Simulation summary

PtO2/GeBi2Te4 vdW heterojunction; r2SCAN+rVV10; interlayer binding energy: 16.69 meV Å⁻²; separation between the two sheets: 3.037 Å
PtSe2 on BiTeI; r2SCAN+rVV10; interlayer binding energy: 12.32 meV Å⁻²; separation between the two sheets: 3.57 Å; interface dipole energy: 0.068 eV
ZrNBr on MoSi2N4; r2SCAN+rVV10; interlayer binding energy: 17.21 meV Å⁻²; separation between the two sheets: 3.381 Å; interface dipole energy: 0.022 eV
GeH/PtSTe vdW heterojunction; r2SCAN+rVV10; interlayer binding energy: 8.97 meV Å⁻²; separation between the two sheets: 2.867 Å; interface dipole energy: -0.013 eV